First-principles data

| formula | space group | theory | energy of exfoliation [meV Å⁻²] | E_exf (no vdW term) [meV Å⁻²] |
|---|---|---|---|---|
| indium tin selenide (InSnSe) | R-3m | r²SCAN+rVV10 | 17.0 | 4.93 |